Computed values

| Formula | Space group | Case | Theory | Remark | Result |
|---|---|---|---|---|---|
| Br–Si(100)(2×1) with one Si–Br bond per dimer atom | - | surface Br atom (bonded to In of the adsorbate; 3.0 Å above the adsorbate-free surface's top heavy atom) beside reacted InMe3 (split into C2H6BrIn (with Br from the slab, with no bond to the surface) and CH3 (on Si)), adsorbate coverage of 0.85 per nm² | r²SCAN on r²SCAN+rVV10 geometries | other products may be lower | ground-state Bader charge of Br -0.62 e; final-state Bader charge of Br, including the core-hole charge 0.10 e |
| Ta2N | No. 162 | Br interstitial migration, highest saddle point for diffusion in the (001) plane, Br coordinated by 6 Ta and 4 N | r²SCAN | - | Bader charge on Br -0.93 e; Br Bader volume 16.1 Å3 |
| clean α-Al2O3(0001) surface | - | Br atom (bonded to Ti) of intact adsorbed TiBr4, adsorbate coverage of 0.73 per nm² | r²SCAN on r²SCAN+rVV10 geometries | partly dissociated, with a bond stretched by over 18% | ground-state Bader charge of Br -0.47 e; final-state Bader charge of Br, including the core-hole charge 0.08 e; Bader electrons gained by the adsorbate upon core-hole creation (overestimates the charge transfer) 0.27 |
| WN | No. 221 | Br interstitial migration, Br on the N site with that atom kicked out in the ground state, at the highest saddle point for 3D diffusion, where Br has 5 N and 2 W neighbors | r²SCAN | - | Bader charge on Br 0.04 e; Br Bader volume 12.8 Å3 |
| amorphous HfO2 with a surface OH density of 6.7 nm⁻² | - | Br atom (bonded to Hf of the surface; accepting an H bond from O) of reacted SiBr4 (split into Br3Si (on O) and Br (on Hf)), adsorbate coverage of 0.84 per nm² | r²SCAN on r²SCAN+rVV10 geometries | one small patch, and a learned potential made the glass; other products may be lower | ground-state Bader charge of Br -0.69 e; final-state Bader charge of Br, including the core-hole charge 0.07 e; Bader electrons gained by the adsorbate upon core-hole creation (overestimates the charge transfer) 0.19 |